Calculated properties

CoNi3H4 (Pm-3m, #221) by r²SCAN → density of states within about 0.4 eV of the Fermi level 0.551 states/eV per atom, spin polarisation near the Fermi level -20.82 %, largest spin moment on one atom 1.688 μB
W2MoN3 (Amm2, #38), P-for-N substitution (P_N) (next to 4 Mo and 2 W), +1% biaxial strain in the (001) plane ({10-10} of the parent hexagonal lattice), 16.7% P doping by LDA → density of states within about 0.4 eV of the Fermi level 0.510 states/eV per atom
WRuP2 (Pmn21), Zr substituting for W, 25% Zr by PBE → density of states within about 0.4 eV of the Fermi level 0.582 states/eV per atom
LaBi2Pb (P4/mmm, #123) by LDA → density of states within about 0.4 eV of the Fermi level 0.567 states/eV per atom, shear modulus (Hill average) 15.76 GPa, Young's modulus (Hill average) 43.44 GPa, highest zone-centre vibration of the computed cell 110.9 cm⁻¹, Poisson's ratio (Hill average) 0.378, longitudinal speed of sound in a polycrystal 2.735 km/s